First-principles data

Formula	Symmetry	Functional	Result
monoclinic YP3O9	Cc, #9	r²SCAN	single-crystal elastic constant C46 9.7 GPa
monoclinic Zn3TeSe2	Cc, #9	r2SCAN+rVV10 and r2SCAN	single-crystal elastic constant C46 -10.1 GPa
orthorhombic ordered CdTe0.75S0.25	Pmn21, #31	r2SCAN+rVV10 and r2SCAN	single-crystal elastic constant C11 65.9 GPa; single-crystal elastic constant C12 39.9 GPa; single-crystal elastic constant C13 33.5 GPa; single-crystal elastic constant C22 65.5 GPa; single-crystal elastic constant C23 33.0 GPa; single-crystal elastic constant C33 77.9 GPa
Cd4SeS3	R3m	r2SCAN+rVV10 and r2SCAN	single-crystal elastic constant C11 87.1 GPa; single-crystal elastic constant C12 49.8 GPa; single-crystal elastic constant C13 44.8 GPa; single-crystal elastic constant C33 92.8 GPa; single-crystal elastic constant C44 13.2 GPa; single-crystal elastic constant C14 7.2 GPa
orthorhombic ordered Mg0.75Hg0.25Se	Pmn21, #31	r2SCAN+rVV10 and r2SCAN	single-crystal elastic constant C44 13.4 GPa; single-crystal elastic constant C55 13.4 GPa; single-crystal elastic constant C66 14.7 GPa
monoclinic LuYO4	Cm, #8	r²SCAN	single-crystal elastic constant C44 88.4 GPa; single-crystal elastic constant C55 99.1 GPa; single-crystal elastic constant C66 74.9 GPa; single-crystal elastic constant C15 -48.3 GPa; single-crystal elastic constant C25 16.9 GPa; single-crystal elastic constant C35 8.5 GPa
orthorhombic NbOF3	P212121, #19	r²SCAN	single-crystal elastic constant C44 36.9 GPa; single-crystal elastic constant C55 35.6 GPa; single-crystal elastic constant C66 26.9 GPa
CuCr4TiSe8	F-43m	r2SCAN+U and HSE06	single-crystal elastic constant C11 107 GPa; single-crystal elastic constant C12 60.4 GPa; single-crystal elastic constant C44 33.0 GPa
monoclinic Al2Ag2Se3S	C2, #5	r²SCAN	single-crystal elastic constant C44 25.0 GPa; single-crystal elastic constant C55 14.4 GPa; single-crystal elastic constant C66 26.5 GPa; single-crystal elastic constant C15 -8.8 GPa; single-crystal elastic constant C25 -0.2 GPa; single-crystal elastic constant C35 -0.4 GPa
orthorhombic Ti2Zn2BaO7	Imm2, #44	r²SCAN	single-crystal elastic constant C44 56.1 GPa; single-crystal elastic constant C55 55.7 GPa; single-crystal elastic constant C66 88.3 GPa
SnHPO3	Cc	r2SCAN+rVV10 and r2SCAN	single-crystal elastic constant C11 80.9 GPa; single-crystal elastic constant C12 13.6 GPa; single-crystal elastic constant C13 14.8 GPa; single-crystal elastic constant C22 38.3 GPa; single-crystal elastic constant C23 8.8 GPa; single-crystal elastic constant C33 42.7 GPa
rhombohedral Ga3O7P	R3m, #160	r²SCAN	single-crystal elastic constant C11 251 GPa; single-crystal elastic constant C12 114 GPa; single-crystal elastic constant C13 136 GPa; single-crystal elastic constant C33 305 GPa; single-crystal elastic constant C44 66.4 GPa; single-crystal elastic constant C14 -10.4 GPa